DFT results

formula  symmetry  case  functional  remark  result
InGaZnO4 in the amorphous phase  -  O atom (bonded to 2 Ga and 1 Zn; 3.32 Å from the defect) at interstitial H (charge +1; as a hydroxyl; nearest metals Zn at 2.3 Å, In at 2.5 Å, Zn at 2.6 Å, Ga at 2.6 Å and Zn at 2.8 Å)  r²SCAN  such values missed their lab check; a learned potential made the glass  quadrupole coupling C_Q of ¹⁷O 5.46 MHz; field-gradient asymmetry η 0.40
α-quartz SiO2  No. 154  (Va(O)–Va(Si)) defect complex, total spin moment of 0 μB in the 0 charge state and 1 μB in the -1 charge state, with a metastable structure in the -1 charge state  HISS  -  mass-weighted displacement ΔQ between the charge states (0/-1) 9.03 amu^½ Å; largest displacement of an atom between the charge states (0/-1) 1.12 Å